[WC] CoTi (Pm-3m): density of electronic states g(E) within roughly 0.2 eV on either side of the Fermi level = 1.114 states/eV per atom, average band velocity magnitude at EF = 3.261 10⁵ m/s, spin polarisation in the vicinity of the Fermi level = 11.67 %, maximum spin magnetic moment on a single atom = 0.684 μB